First-principles data

DFT-PBE gives Al4 Mn2 Ni1 Zn1 (space group Pmmm, No. 47) ((001) plane strained biaxially by -4.5%) a magnetic moment of 0.57 Bohr magnetons per atom.

DFT-PBEsol predicts that L11 NiCu (space group R-3m) (-1.2% biaxial strain in the (0001) plane) (remark: doubtful) has a magnetic moment of 0.08 Bohr magnetons per atom.

DFT-PBEsol predicts that Ag1 Ni1 (space group Cmmm, No. 65) has a magnetic moment of 0.09 Bohr magnetons per atom.

DFT-PBE predicts that C2 Cr1 Ir1 V1 (space group Pnnm, No. 58) has a magnetic moment of 0.00 Bohr magnetons per atom.

DFT-PBE predicts that Hg1 Mn4 Pt1 (space group Pmc2_1, No. 26) has a magnetic moment of 0.00 Bohr magnetons per atom.

DFT-PBE predicts that Mn1 Re1 Sb2 Yb1 (space group P3m1, No. 156) (uniaxially strained by +1.5% along [0001]) (remark: 4f moments left out) has a magnetic moment of 0.46 Bohr magnetons per atom.

DFT-PBE gives Ni4 Sn2 Sr1 (space group I4/mcm, No. 140) a magnetic moment of 0.00 Bohr magnetons per atom.

DFT-PBE gives a 2D sheet of cobalt(II) iodide (CoI2) (lattice fixed to that of FeI2) a magnetic moment of 0.95 Bohr magnetons per atom.